1. La2RuAlO6 (P4/mmm), at 4 GPa: DFT-PBE density of states N(E) averaged over approximately E_F ± 0.2 eV 0.349 states/eV per atom
2. ZrHfAl4C5 (R3m, #160), +2.4% biaxial strain in the (0001) plane: PET-OMat-S (machine-learned potential) average volume per atom 12.5 Å³/atom